Simulation summary

crystal & space group & system & theory & remark & substitutional energy [eV] \\
\hline
Mn3Co & P63/mmc & Ni substituting for Mn, 1 in 18 & r2SCAN & - & -0.28 \\
Fe$_{2}$Te & P$\bar{3}$m1 & In atom occupying a Fe lattice site ($\mathrm{In_{Fe}}$) (10-fold site), 1 out of 16 & r2SCAN & doubtful: it includes the strain energy of another functional's geometry & 1.00 \\
In$_{2}$ZrSe$_{3}$ & P2$_{1}$/m & S atom occupying a Se lattice site ($\mathrm{S_{Se}}$) (3-fold site), 1 out of 12 & vdW-DF-cx & doubtful: it includes the strain energy of another functional's geometry & -0.51 \\
Mg6ZnIn2 & P-62m & Cu substituting for Mg (12-fold site), 1 in 18 & rev-vdW-DF2 & doubtful: it includes the strain energy of another functional's geometry & 0.42 \\
Ni$_{2}$Zn$_{3}$Ge & Fd$\bar{3}$m & Fe atom occupying a Ni lattice site ($\mathrm{Fe_{Ni}}$), 1 out of 8 & r2SCAN & - & 1.00 \\
MgLa4Zn3 & Pmmm & Sr substituting for La (next to 6 La, 2 Mg and 6 Zn), 1 in 16 & HSE06 & - & 0.46 \\
gamma-Nb$_{4}$N$_{3}$ & I4/mmm & Cl atom occupying a N lattice site ($\mathrm{Cl_{N}}$) (site 1 of 2), 1 out of 15 & r2SCAN+SOC & doubtful: it includes the strain energy of another functional's geometry & 3.94 \\
ordered InP$_{0.125}$As$_{0.875}$ & Pmm2 & C atom occupying an As lattice site ($\mathrm{C_{As}}$) (site 5 of 5), 1 out of 14 & PBEsol & - & 3.21 \\